Calculated properties

formula  space group  system  functional  remark  mean electron mass [m_e]
Dy<sub>3</sub>CdO<sub>2</sub>(BH<sub>4</sub>)<sub>2</sub>Br<sub>4</sub>F  Pm  -  r2SCAN+rVV10, without spin-orbit coupling, over all directions  -  0.66
BiGaF<sub>8</sub>  C2/m  -  r2SCAN+rVV10  -  1.15
SrGa2SeS3  Fddd  -  r2SCAN, over all directions  -  0.75
LiZnBeAlS<sub>4</sub>  Pc  -  r2SCAN, without spin-orbit coupling, over all directions  -  0.33
BeSiN<sub>2</sub>  P2<sub>1</sub>2<sub>1</sub>2<sub>1</sub>  -  r2SCAN, without spin-orbit coupling, over all directions  -  0.57
ZnSiN<sub>2</sub>  P3m1  -  r2SCAN, without spin-orbit coupling, over all directions  -  0.28
Mg<sub>10</sub>ZnO<sub>10</sub>(OH)F  R-3m  -  r2SCAN+rVV10, without spin-orbit coupling, over all directions  -  0.60
Mg<sub>2</sub>C<sub>3</sub>  C2/m  -  r2SCAN, without spin-orbit coupling, over all directions  -  0.36
BaLu<sub>2</sub>O<sub>4</sub>  Pnma  -  DFT-r2SCAN  -  0.61
Mg3NiO4  Pm-3m  -  r2SCAN+U+rVV10, without spin-orbit coupling, over all directions  -  1.60
Zn3B4O9  Cmm2  -  DFT-r2SCAN  -  0.46
Bi<sub>2</sub>GeO<sub>5</sub>  Cmc2<sub>1</sub>  -  DFT-r2SCAN  -  0.64
CF  P63mc  -  r2SCAN+rVV10  -  0.53
Cd(OH)F  P6<sub>3</sub>mc  -  r2SCAN+rVV10, without spin-orbit coupling, over all directions  -  0.39
InAlO<sub>3</sub>  R3c  -  HSE06 with spin-orbit coupling where it matters, over all directions  -  0.32
Ga2Al5IrO12  P-1  carriers: electrons  HSE06 with spin-orbit coupling where it matters, over all directions  -  0.41
BeGaSiN<sub>3</sub>  Pna2<sub>1</sub>  -  DFT-r2SCAN  -  0.40
Sc<sub>2</sub>Ga<sub>4</sub>O<sub>9</sub>  P6<sub>3</sub>/mcm  -  HSE06 with spin-orbit coupling where it matters  -  0.36
GeSi<sub>2</sub>O<sub>6</sub>  Pnma  -  r2SCAN+rVV10, without spin-orbit coupling, over all directions  -  0.57
cubic pyrochlore Sc<sub>2</sub>Ge<sub>2</sub>O<sub>7</sub>  -  carriers: electrons  HSE06 with spin-orbit coupling where it matters, over all directions  -  1.96
NdAgO<sub>2</sub>  R-3m  -  HSE06 with spin-orbit coupling where it matters, over all directions  without spin-orbit coupling  0.62
GaVI<sub>3</sub>  R3c  -  r2SCAN+rVV10  -  1.95
Cu<sub>3</sub>GaAl<sub>8</sub>O<sub>15</sub>  P1  -  r2SCAN, without spin-orbit coupling, over all directions  -  0.65
Al4Ge3O12  P21212  carriers: electrons  HSE06 with spin-orbit coupling where it matters, over all directions  -  0.41